DFT results

- 4H-SiC (P63mc), Cr replacing Si, 4H, Si(h) site, neutral charge state, 2 unpaired electrons, defect concentration 1×10²⁰ cm⁻³: PBEsol (partly with r2SCAN force constants) + T-matrix and Boltzmann transport (remark: the same calculation in r2SCAN missed its lab check; leaves out scattering by the defect's spin or reorientation; from a small supercell, whose images affect the defect strongly) average inverse phonon lifetime due to defects at 2 THz 0.16 ns⁻¹, average inverse phonon lifetime due to defects at 3 THz 0.98 ns⁻¹, average inverse phonon lifetime due to defects at 4 THz 4.4 ns⁻¹, average inverse phonon lifetime due to defects at 6 THz 140 ns⁻¹, average inverse phonon lifetime due to defects at 8 THz 99 ns⁻¹, average inverse phonon lifetime due to defects at 12 THz 66 ns⁻¹